First-principles data

According to PBEsol on HSE06 geometries, a Mg(Hf) center in monoclinic hafnium oxide in #14 (charge -1, spin 1/2, about C1 symmetry, nucleus: Hf with 7 O at 2.04 to 2.23 Å, 2.23 Å from the atom with the most spin) (remark: this charge is never the stable one; the isotropic part lacks core polarization) has a Hf-177 isotropic HFCC of -13.1 MHz and a dipolar ¹⁷⁷Hf hyperfine coupling constant T (A∥ = a_iso + 2T) of -0.45 MHz.